Q: What does r²SCAN+rVV10 give for ordered Rb0.75Na1.25TiO3 in No. 3?
A: The energy of formation is -2.7 eV/atom.

Q: What does r2SCAN give for C3FeTh2Y2 in No. 71?
A: The energy of formation is -0.3 eV/atom.